Calculated properties

We ran LDA on antipolar orthorhombic (Pbca) Hf0.5Zr0.5O2 with Be on 3.12% of the cation sites and compensating vacancies on 1.56% of the O sites (clamped to the polar phase's (001) plane at -2% biaxial strain, in its own lowest orientation, one quasi-random Zr16Hf15BeO63 cell) (remark: not checked against measurements) and found that its shortest edge of the pseudocubic cell is 4.895 Å, its middle edge of the pseudocubic cell is 5.087 Å and its longest edge of the pseudocubic cell is 5.205 Å.

We ran LDA on monoclinic (P21/c) Hf0.25Zr0.75O2 with Ba on 3.12% of the cation sites and compensating vacancies on 1.56% of the O sites (stress-free, one quasi-random Zr24Hf7BaO63 cell) (remark: not checked against measurements) and found that its shortest edge of the pseudocubic cell is 5.075 Å, its middle edge of the pseudocubic cell is 5.199 Å and its longest edge of the pseudocubic cell is 5.237 Å.

When antipolar orthorhombic Pbca ZrO₂ with cation fractions of 6.25% aluminum and 6.25% tantalum (lattice-matched to the polar phase's (001) plane under 0% biaxial strain, own minimum-energy orientation, cation disorder from a single Zr₂₈Al₂Ta₂O₆₄ SQS) is calculated with r2SCAN+rVV10 (remark: not checked against measurements), the shortest edge of the pseudocubic cell is 4.988 Å, the middle edge of the pseudocubic cell is 5.019 Å and the longest edge of the pseudocubic cell is 5.273 Å.

When vacancy-compensated Zn-doped ZrO₂ in the antipolar Pbca structure, 3.12% Zn on cation sites, 1.56% V_O on O sites (lattice-matched to the polar phase's (001) plane under +2% biaxial strain, own minimum-energy orientation, cation disorder from a single Zr₃₁ZnO₆₃ SQS) is calculated with r2SCAN+rVV10 (remark: not checked against measurements), the shortest edge of the pseudocubic cell is 4.953 Å, the middle edge of the pseudocubic cell is 5.160 Å and the longest edge of the pseudocubic cell is 5.369 Å.

When antipolar orthorhombic (Pbca) ZrO2 with In on 6.25% of the cation sites and compensating vacancies on 1.56% of the O sites (clamped to the polar phase's (111) plane at -2% biaxial strain, in its own lowest orientation, one quasi-random Zr30In2O63 cell) is calculated with LDA (remark: not checked against measurements), the shortest edge of the pseudocubic cell is 4.967 Å, the middle edge of the pseudocubic cell is 5.018 Å and the longest edge of the pseudocubic cell is 5.170 Å.

When vacancy-compensated Gd-doped Hf₀.₂₅Zr₀.₇₅O₂ in the antipolar Pbca structure, 12.5% Gd on cation sites, 3.12% V_O on O sites (relaxed lattice parameters and positions (zero stress), one Zr₂₁Hf₇Gd₄O₆₂ SQS, no configurational averaging) is calculated with PBEsol (remark: not checked against measurements), the shortest edge of the pseudocubic cell is 5.072 Å, the middle edge of the pseudocubic cell is 5.134 Å and the longest edge of the pseudocubic cell is 5.264 Å.

We ran PBEsol on polar orthorhombic (Pca21) HfO2 with La on 6.25% of the cation sites and compensating vacancies on 1.56% of the O sites (clamped to the polar phase's (001) plane at +2% biaxial strain, in its own lowest orientation, one quasi-random Hf30La2O63 cell) (remark: not checked against measurements) and found that its shortest edge of the pseudocubic cell is 4.989 Å, its middle edge of the pseudocubic cell is 5.145 Å and its longest edge of the pseudocubic cell is 5.364 Å.

When non-polar orthorhombic (Pbcn) HfO2 with Ho on 6.25% of the cation sites and compensating vacancies on 1.56% of the O sites (stress-free, one quasi-random Hf30Ho2O63 cell) is calculated with r2SCAN+rVV10 (remark: not checked against measurements), the shortest edge of the pseudocubic cell is 4.960 Å, the middle edge of the pseudocubic cell is 5.198 Å and the longest edge of the pseudocubic cell is 5.645 Å.

We ran HSE06 on monoclinic (P21/c) Hf₀.₅Zr₀.₅O₂ where La occupies 6.25% of the cation sites and Cl occupies 3.12% of the anion sites (relaxed lattice parameters and positions (zero stress), one Hf₁₅Zr₁₅La₂O₆₂Cl₂ SQS, no configurational averaging) (remark: not checked against measurements) and found that its shortest edge of the pseudocubic cell is 5.184 Å, its middle edge of the pseudocubic cell is 5.284 Å and its longest edge of the pseudocubic cell is 5.317 Å.

We ran PBEsol on monoclinic (P21/c) ZrO2 with S on 1.56% of the anion sites (stress-free, Zr32O63S cell) (remark: not checked against measurements) and found that its shortest edge of the pseudocubic cell is 5.129 Å, its middle edge of the pseudocubic cell is 5.248 Å and its longest edge of the pseudocubic cell is 5.262 Å.